Calculated properties

crystal  case  functional  remark  result
gas-phase reaction SnMe3(dmp) → SnMe3 + dmp  dmp: 3-dimethylaminopropyl  a collision-limit estimate on CCSD(T)//PBE0-D3(BJ)  not checked against measurements  log10 of an upper bound on the high-pressure rate constant in s⁻¹ at 200 °C -11.6; log10 of an upper bound on the high-pressure rate constant in s⁻¹ at 300 °C -5.9; log10 of an upper bound on the high-pressure rate constant in s⁻¹ at 400 °C -2.0
gas-phase reaction [Ti(SMe)4]2 → 2 Ti(SMe)4  -  a collision-limit estimate on r2SCAN-D4//PBE0-D3(BJ)  not checked against measurements  log10 of an upper bound on the high-pressure rate constant in s⁻¹ at 200 °C 10.4; log10 of an upper bound on the high-pressure rate constant in s⁻¹ at 300 °C 12.2
gas-phase reaction [Pb(NMe2)2]2 → 2 Pb(NMe2)2  -  a collision-limit estimate on CCSD(T)//PBE0-D3(BJ)  not checked against measurements  log10 of an upper bound on the high-pressure rate constant in s⁻¹ at 200 °C 3.3; log10 of an upper bound on the high-pressure rate constant in s⁻¹ at 300 °C 6.2; log10 of an upper bound on the high-pressure rate constant in s⁻¹ at 400 °C 8.3
gas-phase reaction Ir(acac)(CO)2 → Ir(acac)(CO) + CO  acac: acetylacetonato  a collision-limit estimate on ωB97M(2)//PBE0-D3(BJ)  not checked against measurements  log10 of an upper bound on the high-pressure rate constant in s⁻¹ at 200 °C -13.8; log10 of an upper bound on the high-pressure rate constant in s⁻¹ at 300 °C -8.1; log10 of an upper bound on the high-pressure rate constant in s⁻¹ at 400 °C -4.2
gas-phase reaction SiMe3(NEt2) → SiMe3 + NEt2  -  a collision-limit estimate on PBE0-D3(BJ)  not checked against measurements  log10 of an upper bound on the high-pressure rate constant in s⁻¹ at 200 °C -21.0; log10 of an upper bound on the high-pressure rate constant in s⁻¹ at 300 °C -13.9; log10 of an upper bound on the high-pressure rate constant in s⁻¹ at 400 °C -9.0
gas-phase reaction Ni(CO)3(PF3) → Ni(CO)3 + PF3  -  a collision-limit estimate on ωB97M-V//PBE0-D3(BJ)  not checked against measurements  log10 of an upper bound on the high-pressure rate constant in s⁻¹ at 200 °C 7.2; log10 of an upper bound on the high-pressure rate constant in s⁻¹ at 300 °C 9.2; log10 of an upper bound on the high-pressure rate constant in s⁻¹ at 400 °C 10.6
the gas-phase reaction PdBr → Pd + Br  -  a collision-limit estimate on r2SCAN-D4//PBE0-D3(BJ)  not checked against measurements  log10 of an upper bound on the high-pressure rate constant in s⁻¹ at 200 °C -15.9; log10 of an upper bound on the high-pressure rate constant in s⁻¹ at 300 °C -10.7; log10 of an upper bound on the high-pressure rate constant in s⁻¹ at 400 °C -7.1
gas-phase reaction Pd(allyl)(hfac) → Pd(allyl) + hfac  hfac: hexafluoroacetylacetonato  a collision-limit estimate on PBE0-D3(BJ)  not checked against measurements  log10 of an upper bound on the high-pressure rate constant in s⁻¹ at 200 °C -23.7; log10 of an upper bound on the high-pressure rate constant in s⁻¹ at 300 °C -15.8; log10 of an upper bound on the high-pressure rate constant in s⁻¹ at 400 °C -10.2
the gas-phase reaction SiCl2(OiPr)2 → SiCl2(OiPr) + OiPr  -  a collision-limit estimate on PBE0-D3(BJ)  not checked against measurements  log10 of an upper bound on the high-pressure rate constant in s⁻¹ at 200 °C -31.8; log10 of an upper bound on the high-pressure rate constant in s⁻¹ at 300 °C -22.6; log10 of an upper bound on the high-pressure rate constant in s⁻¹ at 400 °C -16.1
gas-phase reaction WCl2(OH)4 → WCl(OH)4 + Cl  -  a collision-limit estimate on r2SCAN-D4//PBE0-D3(BJ)  not checked against measurements  log10 of an upper bound on the high-pressure rate constant in s⁻¹ at 200 °C -15.0; log10 of an upper bound on the high-pressure rate constant in s⁻¹ at 300 °C -9.5; log10 of an upper bound on the high-pressure rate constant in s⁻¹ at 400 °C -5.6
the gas-phase reaction WCl5(OEt) → WCl5 + OEt  -  a collision-limit estimate on r2SCAN-D4//PBE0-D3(BJ)  not checked against measurements; spin-orbit coupling is treated only roughly  log10 of an upper bound on the high-pressure rate constant in s⁻¹ at 200 °C -11.2; log10 of an upper bound on the high-pressure rate constant in s⁻¹ at 300 °C -5.8; log10 of an upper bound on the high-pressure rate constant in s⁻¹ at 400 °C -1.9
gas-phase reaction Hf(NMe2)3(Me-amd) → Hf(NMe2)3 + Me-amd  Me-amd: N,N'-dimethylacetamidinato  a collision-limit estimate on PBE0-D3(BJ)  not checked against measurements  log10 of an upper bound on the high-pressure rate constant in s⁻¹ at 200 °C -29.8; log10 of an upper bound on the high-pressure rate constant in s⁻¹ at 300 °C -21.1; log10 of an upper bound on the high-pressure rate constant in s⁻¹ at 400 °C -15.0
gas-phase reaction Ru(hfac)3 → Ru(hfac)2 + hfac  hfac: hexafluoroacetylacetonato  a collision-limit estimate on r2SCAN-D4//PBE0-D3(BJ)  not checked against measurements  log10 of an upper bound on the high-pressure rate constant in s⁻¹ at 200 °C -17.4; log10 of an upper bound on the high-pressure rate constant in s⁻¹ at 300 °C -10.6; log10 of an upper bound on the high-pressure rate constant in s⁻¹ at 400 °C -5.7
gas-phase reaction AlH2F → AlH2 + F  -  a collision-limit estimate on CCSD(T)//PBE0-D3(BJ)  not checked against measurements  log10 of an upper bound on the high-pressure rate constant in s⁻¹ at 200 °C -56.2; log10 of an upper bound on the high-pressure rate constant in s⁻¹ at 300 °C -43.5; log10 of an upper bound on the high-pressure rate constant in s⁻¹ at 400 °C -34.5
the gas-phase reaction [AgI]2 → 2 AgI  -  a collision-limit estimate on r2SCAN-D4//PBE0-D3(BJ)  not checked against measurements  log10 of an upper bound on the high-pressure rate constant in s⁻¹ at 200 °C -4.8; log10 of an upper bound on the high-pressure rate constant in s⁻¹ at 300 °C -1.0; log10 of an upper bound on the high-pressure rate constant in s⁻¹ at 400 °C 1.7
gas-phase reaction [InCl3]2 → 2 InCl3  -  a collision-limit estimate on ωB97M-V//PBE0-D3(BJ)  not checked against measurements  log10 of an upper bound on the high-pressure rate constant in s⁻¹ at 200 °C 4.6; log10 of an upper bound on the high-pressure rate constant in s⁻¹ at 300 °C 7.0; log10 of an upper bound on the high-pressure rate constant in s⁻¹ at 400 °C 8.7
the gas-phase reaction [Lu(OEt)3]2 → 2 Lu(OEt)3  -  a collision-limit estimate on ωB97M(2)//PBE0-D3(BJ)  not checked against measurements  log10 of an upper bound on the high-pressure rate constant in s⁻¹ at 200 °C -10.2; log10 of an upper bound on the high-pressure rate constant in s⁻¹ at 300 °C -4.3; log10 of an upper bound on the high-pressure rate constant in s⁻¹ at 400 °C -0.1
the gas-phase reaction [NbI5]2 → 2 NbI5  -  a collision-limit estimate on PBE0-D3(BJ)  not checked against measurements; at the collision or kT/h limit  log10 of an upper bound on the high-pressure rate constant in s⁻¹ at 300 °C 13.1
gas-phase reaction AsH2(iPr) → AsH2 + iPr  -  a collision-limit estimate on r2SCAN-D4//PBE0-D3(BJ)  not checked against measurements  log10 of an upper bound on the high-pressure rate constant in s⁻¹ at 200 °C -5.2; log10 of an upper bound on the high-pressure rate constant in s⁻¹ at 300 °C -1.0; log10 of an upper bound on the high-pressure rate constant in s⁻¹ at 400 °C 1.9
the gas-phase reaction Cu(hfac)2(NCMe) → Cu(hfac)2 + MeCN  NCMe: acetonitrile, hfac: hexafluoroacetylacetonato  a collision-limit estimate on ωB97M(2)//PBE0-D3(BJ)  not checked against measurements; at the collision or kT/h limit  log10 of an upper bound on the high-pressure rate constant in s⁻¹ at 300 °C 13.1
the gas-phase reaction Cu(acac)(NMe3) → Cu(acac) + NMe3  acac: acetylacetonato  a collision-limit estimate on CCSD(T)//PBE0-D3(BJ)  not checked against measurements  log10 of an upper bound on the high-pressure rate constant in s⁻¹ at 200 °C 2.6; log10 of an upper bound on the high-pressure rate constant in s⁻¹ at 300 °C 5.4; log10 of an upper bound on the high-pressure rate constant in s⁻¹ at 400 °C 7.3
gas-phase reaction NiCl2(OMe2) → NiCl2 + Me2O  -  a collision-limit estimate on ωB97M(2)//PBE0-D3(BJ)  not checked against measurements  log10 of an upper bound on the high-pressure rate constant in s⁻¹ at 200 °C 7.0; log10 of an upper bound on the high-pressure rate constant in s⁻¹ at 300 °C 8.7; log10 of an upper bound on the high-pressure rate constant in s⁻¹ at 400 °C 9.8
gas-phase reaction Mo(O)H4 → Mo(O)H3 + H  -  a collision-limit estimate on PBE0-D3(BJ)  not checked against measurements; a structure keeps a stray imaginary mode  log10 of an upper bound on the high-pressure rate constant in s⁻¹ at 200 °C -10.4; log10 of an upper bound on the high-pressure rate constant in s⁻¹ at 300 °C -5.5; log10 of an upper bound on the high-pressure rate constant in s⁻¹ at 400 °C -2.1
the gas-phase reaction SiH3(OiPr) → SiH2(OiPr) + H  -  a collision-limit estimate on ωB97M(2)//PBE0-D3(BJ)  not checked against measurements  log10 of an upper bound on the high-pressure rate constant in s⁻¹ at 200 °C -26.0; log10 of an upper bound on the high-pressure rate constant in s⁻¹ at 300 °C -18.5; log10 of an upper bound on the high-pressure rate constant in s⁻¹ at 400 °C -13.2
gas-phase reaction SeH2 → SeH + H  -  a collision-limit estimate on CCSD(T)//PBE0-D3(BJ)  not checked against measurements  log10 of an upper bound on the high-pressure rate constant in s⁻¹ at 200 °C -20.3; log10 of an upper bound on the high-pressure rate constant in s⁻¹ at 300 °C -14.0; log10 of an upper bound on the high-pressure rate constant in s⁻¹ at 400 °C -9.5
gas-phase reaction SiCl2 → SiCl + Cl  -  a collision-limit estimate on r2SCAN-D4//PBE0-D3(BJ)  not checked against measurements  log10 of an upper bound on the high-pressure rate constant in s⁻¹ at 200 °C -31.6; log10 of an upper bound on the high-pressure rate constant in s⁻¹ at 300 °C -23.2; log10 of an upper bound on the high-pressure rate constant in s⁻¹ at 400 °C -17.4
gas-phase reaction VOF3 → VOF2 + F  -  a collision-limit estimate on PBE0-D3(BJ)  not checked against measurements  log10 of an upper bound on the high-pressure rate constant in s⁻¹ at 200 °C -33.6; log10 of an upper bound on the high-pressure rate constant in s⁻¹ at 300 °C -24.7; log10 of an upper bound on the high-pressure rate constant in s⁻¹ at 400 °C -18.4
gas-phase reaction SnMe3I → SnMe2I + Me  -  a collision-limit estimate on r2SCAN-D4//PBE0-D3(BJ)  not checked against measurements  log10 of an upper bound on the high-pressure rate constant in s⁻¹ at 200 °C -9.5; log10 of an upper bound on the high-pressure rate constant in s⁻¹ at 300 °C -4.6; log10 of an upper bound on the high-pressure rate constant in s⁻¹ at 400 °C -1.1
the gas-phase reaction CuCl(C2H4) → CuCl + C2H4  -  a collision-limit estimate on PBE0-D3(BJ)  not checked against measurements  log10 of an upper bound on the high-pressure rate constant in s⁻¹ at 200 °C -0.8; log10 of an upper bound on the high-pressure rate constant in s⁻¹ at 300 °C 2.3; log10 of an upper bound on the high-pressure rate constant in s⁻¹ at 400 °C 4.5
the gas-phase reaction Ba(tfac)2 → Ba(tfac) + tfac  tfac: trifluoroacetylacetonato  a collision-limit estimate on CCSD(T)//PBE0-D3(BJ)  not checked against measurements  log10 of an upper bound on the high-pressure rate constant in s⁻¹ at 200 °C -34.6; log10 of an upper bound on the high-pressure rate constant in s⁻¹ at 300 °C -25.0; log10 of an upper bound on the high-pressure rate constant in s⁻¹ at 400 °C -18.2
gas-phase reaction BMe2I → BMe2 + I  -  a collision-limit estimate on CCSD(T)//PBE0-D3(BJ)  not checked against measurements  log10 of an upper bound on the high-pressure rate constant in s⁻¹ at 200 °C -22.9; log10 of an upper bound on the high-pressure rate constant in s⁻¹ at 300 °C -16.0; log10 of an upper bound on the high-pressure rate constant in s⁻¹ at 400 °C -11.1
the gas-phase reaction Ga(allyl)3 → Ga(allyl)2 + allyl  -  a collision-limit estimate on r2SCAN-D4//PBE0-D3(BJ)  not checked against measurements  log10 of an upper bound on the high-pressure rate constant in s⁻¹ at 200 °C -3.6; log10 of an upper bound on the high-pressure rate constant in s⁻¹ at 300 °C 0.4; log10 of an upper bound on the high-pressure rate constant in s⁻¹ at 400 °C 3.2